Within DFT-HSE06, orthorhombic In5Sb3SnTe in No. 20 is found to have a calculated energy band gap of 0.4 eV.
tetragonal Ga2SiTe in No. 122 was studied in r2SCAN+rVV10, where its elongation of the crystal's equilibrium form equals 1.07, its flatness of the Wulff construction equals 1, its proportion of the equilibrium particle surface occupied by the dominant facet type equals 36 %, its weighted surface energy of the Wulff shape equals 0.847 J m⁻², its formation energy of a 5 nm nanoparticle equals -0.013 eV atom⁻¹ and its Wadell sphericity of the Wulff polyhedron equals 0.97.
Within DD-r2SCANH with spin-orbit coupling, tetragonal barium sulfide Ba2S3 in No. 109 is found to have a calculated energy band gap of 3.1 eV.
Within DFT-r2SCAN, rhombohedral calcium niobium nitride CaNbN2 in No. 166 is found to have a modulus of elasticity in shear of 147 GPa and a Young's modulus of 357 GPa.
Within DFT-r2SCAN, orthorhombic HfTi intermetallic in No. 63 (remark: the magnetic order is undecided) is found to have a maximum magnetic moment on an individual atom of 0.20 μB, a saturation magnetisation μ_0M_s of 0.05 T, an absolute spin polarisation at the Fermi level of 9 % and an energy by which FM order is favored over the best competing order of 2 meV per magnetic atom.
Within r2SCAN+rVV10, the (100) NiPbZr half-Heusler surface (NM calculation) (remark: may be polar) is found to have an E_surf of 2.0 J m⁻².
the (130) orthorhombic Hf3NSi surface in No. 63 was studied in RPBE, where its adsorption energy of atomic hydrogen at the GGA-RPBE level equals -1.24 eV.
triclinic Ba8Ge7O24Pb in No. 1 was studied in DFT-HSE06, where its net magnetic moment μ equals 0.0 μB/atom.
the (110) Hf2La2O7 pyrochlore surface was studied in DFT-r2SCAN, where its electron affinity (semilocal DFT) equals 1.18 eV and its ionisation energy I at the semilocal level equals 5.96 eV.
KTlGeTe5 in I4/mcm was studied in r2SCAN+rVV10, where its mean atomic volume equals 33 Å^3/atom.
hexagonal Cu3Ga intermetallic in No. 194 was studied in r2SCAN+rVV10, where its calculated energy band gap equals 0.0 eV.
Interstitial cobalt in tetragonal Fe2Pt intermetallic in No. 141 was studied in DFT-r2SCAN, where its excess volume of the cell with one added Co atom over the pristine cell equals 10.9 Å^3 and its difference in total cell magnetic moment (with minus without one interstitial Co atom) equals 1.28 μB.
Within NEVPT2, Na3PtIn3O8 in C2/m (ion: Cr3+, site: Pt) is found to have a vertical excitation energy to the ⁴T2 state of Cr(III) of 1.862 eV and a position of the Cr³⁺ ⁴T_1(⁴F) absorption band of 2.85 eV.
Y3Co2Al9 in Immm was studied in DFT-r2SCAN, where its maximum magnetic moment on an individual atom equals 1.02 μB, its saturation magnetisation μ_0M_s equals 0.00 T, its absolute spin polarisation at the Fermi level equals 0.00 % and its energy by which FM order is favored over the best competing order equals -30 meV per magnetic atom.
Within DFT-r2SCAN, trigonal iron aluminum germanide Fe3Al2Ge in No. 164 is found to have a ρ of 6.67 g/cc, an energy relative to competing phases of 132 meV atom⁻¹, a cohesive energy of 4.24 eV atom⁻¹ and a DOS(E_F) of 0.67 per eV per atom.
hexagonal calcium indium phosphide CaIn2P2 in No. 194 was studied in DD-r2SCANH with spin-orbit coupling, where its bandgap difference (lowest direct − fundamental, DD-r2SCANH) equals 0.25 eV.